At the DD-RSH-CAM level, a B interstitial in MgZn3Se4 (space group P-43m, cubic) (chemically ordered alloy) (remark: a lower state may be missing; this method missed its lab check) shows a highest stable charge of 3 e and a lowest stable charge of -1 e.